When the etch step H(g) → H (on its neighbour Si), with the surface's Ge-Si parted (the first reaction of H• near the Ge-Si dimer bond of (*Si)2(*SiF)GeF) on Si0.5Ge0.5(100)-(2×1) slab with every dimer atom bonded to a single F (at a site where one Si atom starts bonded to F at 1.59, Ge at 2.38, Ge at 2.39, Ge at 2.46 Å, 1.22 nm² cell) is calculated with RPBE//r2SCAN+rVV10 (remark: not checked against measurements; its electronic state is in doubt; one random arrangement of the alloy), the reaction energy (from the separated reactants to the product) is -1.25 eV.
When the reaction CH3NH2* → CH3* + NH2* on Ru(10-11) is calculated with RPBE//rev-vdW-DF2 (remark: not checked against measurements), the reaction energy (each species adsorbed separately) is -0.48 eV.
We ran r2SCAN+rVV10 on the reaction O-H* + InMe3 → O-InMe2* + CH4 (InMe3 = trimethylindium) on OH-terminated amorphous SiO2 (4.1 OH nm⁻²) (1.45 nm² cell) (remark: not checked against measurements; one patch of a glass that a learned potential made; the slab has a lower form) and found that its reaction energy (from the separated reactants to the adsorbed products) is -2.11 eV, its reaction energy (from the separated reactants to the separated products) is -1.96 eV and its desorption energy of the gaseous product is 0.15 eV.
We ran rev-vdW-DF2 on the dissociation of adsorbed NH3 into adsorbed NH2 and H on Rh(111) (remark: not checked against measurements) and found that its reaction energy (each species adsorbed separately) is 0.13 eV.
We ran RPBE//r2SCAN+rVV10 on the reaction H* + H* → H2(g) (recombinative desorption) at neighbouring atoms of two dimers in one row (Si-H and Si-H) on otherwise bare Si(001)-(2×1) strained +1.5% in plane (2.44 nm² cell) (remark: not checked against measurements; a bare dimer is flat rather than buckled in some state; on this stretched face a flat dimer may be lower) and found that its reaction energy (to the separated products) is 1.46 eV, its reaction energy (to the adsorbed products, before desorption) is 1.86 eV and its desorption energy of the gaseous product is -0.40 eV.
When the reaction Mo((CH3)3CN)2(N(CH3)2)2* → Mo((CH3)3CN)(N(CH3)2)2* + (CH3)3CN* on Mo(110) is calculated with RPBE//rev-vdW-DF2 (remark: this method puts whole depositions too far uphill), the reaction energy (each species adsorbed separately) is -2.31 eV.
When the dissociation of adsorbed CHCHCHCHCO into adsorbed CCHCHCHCO and H on Co(0001) is calculated with r2SCAN+rVV10//rev-vdW-DF2 (remark: not checked against measurements; its magnetic state may differ from rev-vdW-DF2's), the reaction energy (each species adsorbed separately) is -0.05 eV.
We ran HSE06-D3(BJ)//r2SCAN+rVV10 on the reaction O-H* + HfCp(NMe2)3 → O-Hf(C5H5)(NMe2)2* + HNMe2 (HfCp(NMe2)3 = (cyclopentadienyl)tris(dimethylamido)hafnium) on β-Si3N4(0001) surface terminated with 6.0 OH nm⁻² and 6.0 NH nm⁻² (1.50 nm² cell) (remark: not checked against measurements; the slab has a lower form) and found that its reaction energy (from the separated reactants to the separated products) is -1.69 eV.
When the reaction MoH(Cp)* → Mo(Cp)* + H* on Si-terminated hexagonal MoSi2(10-11) is calculated with optB88-vdW//rev-vdW-DF2 (remark: this method puts whole depositions too far uphill), the reaction energy (each species adsorbed separately) is -0.04 eV.
When the reaction HfCl4 → HfCl3* + Cl* on bare Cu(111) (0.88 nm² cell) is calculated with rev-vdW-DF2//r2SCAN+rVV10 (remark: not checked against measurements), the reaction energy (from the separated reactants to the adsorbed products) is -0.71 eV.
We ran r2SCAN+rVV10//rev-vdW-DF2 on the bond-breaking step that turns adsorbed SiI3CH2CHCH2 into adsorbed SiI2CH2CHCH2 plus iodine adatom on Co/Si-terminated CoSi(100) (remark: not checked against measurements; a pose with a barely broken bond is lower; the slab's lower magnetic state isn't used) and found that its reaction energy (each species adsorbed separately) is -1.53 eV.
When the dissociation of adsorbed CH3CH to adsorbed CH3 and CH on N-terminated ε-TaN(10-11) is calculated with RPBE//rev-vdW-DF2 (remark: not checked against measurements), the reaction energy (each species adsorbed separately) is -0.72 eV.
When Nb(CH2)(CH3)2Cl2* → Nb(CH3)2Cl2* + CH2* on Si-terminated NbSi2(10-12) is calculated with RPBE//rev-vdW-DF2 (remark: this method puts whole depositions too far uphill; a bond is so stretched that an adsorbate may be little more than its pieces; the surface itself rearranges), the reaction energy (each species adsorbed separately) is -0.30 eV.
When F atom transfer from adsorbed SiFI2 to the Si-terminated CoSi2(111) surface, leaving SiI2* is calculated with RPBE//rev-vdW-DF2 (remark: not checked against measurements), the reaction energy (each species adsorbed separately) is 0.13 eV.
When BO_ads → B_ads + O_ads on Al3Sc(111), Al/Sc-terminated is calculated with RPBE//rev-vdW-DF2 (remark: not checked against measurements; the surface itself rearranges; an adsorbed atom has sunk below the surface), the reaction energy (each species adsorbed separately) is -0.63 eV.
We ran HSE06-D3(BJ)//r2SCAN+rVV10 on the reaction O-Hf(NEtMe)3* → O-HfH(NEtMe)2* + MeN=CHMe (β-hydride elimination; following O-H* + Hf(NEtMe)4 → O-Hf(NEtMe)3* + HNEtMe; the grafted Hf is bonded to two O of the surface) on hydroxylated monoclinic-phase HfO2 (-111), OH site density 2.3 per nm² terminal plus 2.3 per nm² bridging (1.31 nm² cell) (remark: not checked against measurements) and found that its reaction energy (to the separated products) is 2.25 eV, its reaction energy (to the separated products, at the best site found) is 1.96 eV, its reaction energy (to the adsorbed products, before desorption) is 1.79 eV and its desorption energy of the gaseous product is 0.46 eV.
We ran rev-vdW-DF2 on the reaction Al(N(CH3)2)2Cl* → Al(N(CH3)2)Cl* + N(CH3)2* on Al/Rh-terminated RhAl(110) (remark: this method puts whole depositions too far uphill) and found that its reaction energy (each species adsorbed separately) is 0.14 eV.
We ran optB88-vdW//rev-vdW-DF2 on the dissociation of adsorbed CH3C(CH3)OH into adsorbed CH3C(CH2)OH and H on Ir(111) (remark: not checked against measurements) and found that its reaction energy (each species adsorbed separately) is -0.26 eV.
When the reaction Al-N + HBr → Al-Br + H-N of one molecule with one Al-N bond in amorphous AlN (at one 1.86 Å bond picked for a low transition state, with the attacked Al bonded to 4 N, and the leaving N to 4 Al at angles of 86°, 107° and 162° to the bond) is calculated with rev-vdW-DF2 on r2SCAN+rVV10 geometries (remark: the same calculation in r2SCAN+rVV10 missed its lab check on reaction energies; a learned potential made the glass; other bonds change too; the search is unsure in glasses with a metal; the molecule falls apart with no barrier; the attacked bond doesn't fully break), the reaction energy (from the free gas and the empty glass, negative if favourable) is 0.21 eV.
We ran rev-vdW-DF2 on the surface reaction Ir(CH2CHCH2)* → Ir(CH2CCH2)* + H* on the Si-terminated IrSi(011) surface (axes b < a < c) (remark: this method puts whole depositions too far uphill) and found that its reaction energy (each species adsorbed separately) is 0.71 eV.
When the reaction Hf-O + H2O → Hf-OH + H-O of one molecule with one Hf-O bond in amorphous HfSiO4 (mean over 3 typical bonds) is calculated with PBE0-D3(BJ) on r2SCAN+rVV10 geometries (remark: the same calculation in r2SCAN+rVV10 missed its lab check on reaction energies; a learned potential made the glass; the search is unsure in glasses with a metal; many such bonds gave no path; at some sites the attacked bond doesn't fully break), the reaction energy (from the free gas and the empty glass, negative if favourable) is -0.06 eV.
We ran RPBE//rev-vdW-DF2 on Al–ligand bond scission on Al-terminated Al3Ta(110) (Al(N(CH3)2)(C2H5)2* → Al(C2H5)2* + N(CH3)2*) (remark: this method puts whole depositions too far uphill) and found that its reaction energy (each species adsorbed separately) is 0.03 eV.
When the etch step *WCl4 + *Cl → WCl5(g) (the W is an adatom, and takes Cl from the terrace) on W(110) with 0.9 Cl per nm² on its terrace (1.13 nm² cell) is calculated with rev-vdW-DF2//r2SCAN+rVV10 (remark: not checked against measurements; the open-shell product is less sure), the reaction energy (to the separated products) is 6.49 eV.
When the reaction Si-N + H2O → Si-OH + H-N of one molecule with one Si-N bond in amorphous SiOCN with 11 at.% H (Si40O40N18C10H14 model) (at one 1.68 Å bond picked for a low transition state, with the attacked Si bonded to 3 O and 1 N, and the leaving N to 1 H and 2 Si at angles of 118° and 125° to the bond) is calculated with r2SCAN on r2SCAN+rVV10 geometries (remark: the same calculation in r2SCAN+rVV10 missed its lab check on reaction energies; the glass is a bond-switching model; the attacked bond doesn't fully break), the reaction energy (from the free gas and the empty glass, negative if favourable) is -0.87 eV.